Computed values

## magnesia, vacancy-scandium pair (VMg–ScMg), charge +2, spin 3/2, about C2v symmetry, nucleus: Mg with 6 O at 2.01 to 2.24 Å, 2.24 Å from the atom with the most spin, mean of 2 alike
HSE06 results
remark: the isotropic part lacks core polarization
²⁵Mg A-tensor eigenvalue closest to zero: 1.35 MHz
intermediate-magnitude principal value of the ²⁵Mg hyperfine tensor: 2.16 MHz
magnesium-25 hyperfine interaction along the principal axis of strongest coupling: 2.17 MHz